Q: What does r²SCAN-D4//ωB97X-D3(BJ) give for the gas-phase ion-pair formation e⁻ + tBuCl → CH3CClCH3⁺ + CH3⁻ + e⁻ (parent molecule: tert-butyl chloride) (remark: not checked against measurements)?
A: The 0 K thermochemical threshold energy is 10.64 eV.

Q: What does LAK on r²SCAN geometries give for an O atom (bonded to 1 In, 1 Ga and 1 Zn; 2.85 Å from the defect) at an O vacancy holding two H (charge +2; as one H on metal and a hydroxyl; the missing O was bonded to 1 In, 1 Ga and 1 Zn; nearest metals In at 2.0 Å, Ga at 2.0 Å, Zn at 2.5 Å, Zn at 2.9 Å and Ga at 2.9 Å) in melt-quenched amorphous InGaZnO4 (quench rate 3 K/ps) (remark: such values missed their lab check; a learned potential made the glass)?
A: The nuclear quadrupole coupling constant C_Q of ¹⁷O is 4.82 MHz.